Simulation summary

rhombohedral CsBiSSe (R3m), (0001) biaxial strain, ε = +0.8% | r2SCAN+SOC | electron effective mass: 0.25 m_0
tetragonal Nb5MnIr4 (P4/mmm) | PET-OMat-S (machine-learned potential) (remark: doubtful: the cell is unstable against strain in DFT) | bulk modulus: 237 GPa